Computed values

r²SCAN + T-matrix and Boltzmann transport predicts that the Ni_C defect in 4H-SiC (4H polytype, C k site, charge state +2, off-site Ni resembling an interstitial-vacancy pair, free-carrier scattering neglected, defect concentration 1×10²⁰ cm⁻³, directionally averaged) (remark: this method missed its lab check on dopants that give free carriers; the defect's scattering is probably a little low) has a lattice thermal conductivity at 200 K of 210 W/(m K), a lattice thermal conductivity at 400 K of 104 W/(m K) and a lattice thermal conductivity at 600 K of 75.5 W/(m K).